Computed values

Substitutional titanium on the zirconium site (TiZr) (5-fold site) in triclinic Zr4N3 (zirconium nitride) (space group P-1) (1 out of 16) was studied in optPBE-vdW (remark: doubtful: it includes the strain energy of another functional's geometry), where its substitution energy equals 0.34 eV.

Within r2SCAN, substitutional antimony on the nitrogen site (SbN) in orthorhombic AsIn4NP2 (space group Pmm2) (1 out of 4) is found to have a density of states within about 0.4 eV of the Fermi level of 0.071 states/eV per atom.